Computed values

| Crystal | Case | Method | Remark | Mean effective coordination number (ECoN) of Si | Average bond length d_avg at the Si site [Å] | Mean Bader charge qB of silicon [e] | Average bond vector change in regions remote from the dopants [Å] |
|---|---|---|---|---|---|---|---|
| a free-standing (101) film of 6 cation layers cut from tetragonal (P42/nmc) Hf0.5Zr0.5O2 | indexed on a 3.6 × 3.6 × 5.2 Å cell, Hf and Zr in alternate planes, with 2 H2O taken up on each face, doped with 1 Si for Hf per 45 Å² cell, dopants in the outermost cation layer at the face with the higher vacuum level before doping | r²SCAN+rVV10 | not checked against measurements | 4.0 | 1.667 | 3.21 | 0.02 |
| M-phase (P21/c) ZrO₂ (-111) film with 6 layers of metal ions and vacuum on both sides | with 2 H2O taken up on each face, doped with 1 Si for Zr per 44 Å² cell, dopants in the second cation layer | r²SCAN+rVV10 | not checked against measurements | 4.0 | 1.629 | 3.21 | 0.04 |